Simulation summary

formula	case	method	remark	desorption energy of the gaseous product [eV]
hydroxylated (101) face of α-cristobalite (SiO2) bearing 4.9 Q³ silanols per nm²	etch step (*NH)2(*O)SiF + HF(g) + HF(g) → (*NH)2SiF2 + *OH + HF(g) (HF breaking the Si-O back bond, with a second HF as the proton's relay; NH in place of two of the site's O neighbours), cell area 1.63 nm²	RPBE//r2SCAN+rVV10	not checked against measurements; a better way to the gas may need less	0.21
Si(110) covered by 1 ML F (one per top Si atom)	etch step (*Si)SiF3 + Cl(g) → *Si• + SiClF3(g) (Cl• breaking the last Si-Si back bond; once the site has reacted with 2 F2), 1.25 nm² supercell	rev-vdW-DF2//r2SCAN+rVV10	not checked against measurements	0.22